At the HSE06 hybrid DFT level, Sc₄RhInGa₂ (112̄0) in R3̄m (t_film = 4.7 Å) (remark: doubtful: it includes the strain energy of another functional's geometry) shows a surface energy of 1.10 J/m2.
According to r2SCAN meta-GGA, Y₂CuGeBi in P6₃/mmc has a lattice constant a of 4.267 Å and a lattice constant c of 15.10 Å.
According to r2SCAN+SOC, InBiTe₂ (112̄0) in R3m (t_film = 6.6 Å) has an ionization energy of 4.59 eV.
At the r2SCAN meta-GGA level, IrPtNi₂Al₄ in I4mm shows a theoretical band gap of 0.00 eV.
According to PET-OMAD-S (machine-learned potential), VPdS₂ in P6̄m2 has a volume of 15.1 Å³/atom.
According to HISS, ScIn₄N₅ (010) in Cm (t_film = 5.3 Å) has a theoretical band gap of 1.95 eV.
According to rev-vdW-DF2, a slab cut parallel to the (110) plane of ZnAl₃ (approximately 8 Å thick, {100} in cubic notation, with indium replacing the outermost aluminum) has a work function of 3.96 eV.
According to r2SCAN meta-GGA, V_Pd⁰ (next to 2 Co, 6 Ni and 5 Pd) in Co₃Pd₂Ni₅ in Cm (30-atom simulation cell, with respect to the elemental phases) has a formation energy of 1.50 eV.
According to MACE-MPA-0 (machine-learned potential), the (11-20) surface of RhPt3 in R-3m (5.5 Å film) has a surface energy of 2.09 J/m2.
At the r2SCAN meta-GGA level, MgCd₂Hg₂S₅ in Imm2 shows a formation energy of -0.75 eV/atom.
According to optB88-vdW, Nb₂CuAl₃ in P6₃/mmc has a density of states within about 0.4 eV of the Fermi level of 0.367 states/eV per atom, a shear modulus (Hill average) of 101.2 GPa, a Young's modulus (Hill average) of 247.1 GPa, an elastic constant C11 of 281.3 GPa, an elastic constant C12 of 67.09 GPa and an elastic constant C13 of 83.51 GPa.
At the r2SCAN meta-GGA level, Cl substituting for O (3-fold site) in BaV3O8 in R-3 (1 in 24) shows a density of states within about 0.4 eV of the Fermi level of 0.168 states/eV per atom, a spin polarisation near the Fermi level of 96.86 %, a net spin moment of the cell of 4 μB and a largest spin moment on one atom of 1.428 μB.